Computed values

V3GaC (Cmcm)
functional: r2SCAN meta-GGA
theoretical band-gap energy: 0.0 eV

cubic LaMg$_2$ (111) on a tetragonal ZnCN$_2$ (110) substrate
functional: r2SCAN+rVV10
remark: this method failed a lab check: work of separation
separation work: 1.35 J m-2

rhombohedral RbLaO$_2$ (10$\bar{1}$4)/trigonal Pr$_2$O$_2$S (01$\bar{1}$1) heterointerface
functional: r2SCAN+rVV10 with HSE06 band edges
remark: 4f levels left out
band offset VBM(film) − VBM(substrate): -0.544 eV
band offset CBM(film) − CBM(substrate): 0.326 eV

tetragonal BaO$_2$ (001) on a cubic GaN (110) substrate
functional: r2SCAN+rVV10
separation work: 0.690 J m-2
shortest film–substrate distance: 1.94 Å
interface dipole: -1.79 eV

Tl (0001) contact to 1L-SnS$_2$
functional: r2SCAN+rVV10
unrelaxed work of adhesion: 0.620 J m-2
equilibrium interlayer distance d$_{eq}$: 2.79 Å
work function Φ of the contact: 3.67 eV
ΔE$_{vac}$ on adding the sheet: 1.42 eV

tetragonal TiGa$_3$ (112) on a tetragonal WO$_3$ (001) substrate, lattice match 2
functional: r2SCAN+rVV10
shortest film–substrate distance: 1.83 Å
interface dipole: -2.29 eV

hcp Tl (0001) on a cubic CdTe (110) substrate, lattice match 3
functional: r2SCAN+rVV10
remark: this method failed a lab check: work of separation
separation work: 0.438 J m-2

rhombohedral SbI$_3$ (0001)/trigonal BaMg$_2$Bi$_2$ (0001) heterointerface
functional: r2SCAN+rVV10 with HSE06 band edges
band offset VBM(film) − VBM(substrate): -2.63 eV
band offset CBM(film) − CBM(substrate): -1.01 eV

RuAl (110) contact to 1L-GaS
functional: r2SCAN+rVV10 with HSE06 band edges
remark: this method failed a lab check: a barrier's change between two contacts, against spectra
n-type Schottky barrier height: 0.879 eV
p-type Schottky barrier height: 2.40 eV

Ir (111) coating on ZrSiO$_4$ (101)
functional: r2SCAN+rVV10
interlayer distance at the interface: 2.28 Å

hexagonal Ru (10$\bar{1}$0) on a rhombohedral NaNO$_3$ (10$\bar{1}$4) substrate
functional: r2SCAN+rVV10
remark: this method failed a lab check: work of separation
separation work: 0.595 J m-2

orthorhombic Ag$_2$BaSnS$_4$ (001)/monoclinic BiVO$_4$ (11$\bar{1}$) heterointerface
functional: r2SCAN+rVV10 with HSE06 band edges
band offset VBM(film) − VBM(substrate): 1.90 eV
band offset CBM(film) − CBM(substrate): 0.0842 eV

fluorite-type NiSi$_2$ (111) on a trigonal MgAl$_2$C$_2$ (0001) substrate
functional: r2SCAN+rVV10
shortest film–substrate distance: 1.95 Å
interface dipole: 1.04 eV

interface between Hf$_3$Sn and amorphous ZrO$_2$
functional: r2SCAN meta-GGA
remark: a learned potential made the glass; this method failed a lab check: effective work function on HfO₂
effective work function of the metal on the dielectric: 3.72 eV

rhombohedral RbLuSe$_2$ (11$\bar{2}$0) on a rhombohedral NaHF$_2$ (11$\bar{2}$0) substrate, lattice match 2
functional: r2SCAN+rVV10
separation work: 0.792 J m-2
shortest film–substrate distance: 2.15 Å
interface dipole: 0.643 eV

fcc Au (111) on a tetragonal CdSnAs$_2$ (110) substrate
functional: r2SCAN+rVV10
remark: this method failed a lab check: work of separation
separation work: 1.23 J m-2